With PBEsol, we obtain for Hg-site Sn in Mg2Hg (space group Pnma) (1-in-8 replacement) a substitution energy of 0.40 eV. With PBE+D4, we obtain for a sheet of Tl2O (space group R-3m) (2 layers) an ionization energy of 4.67 eV.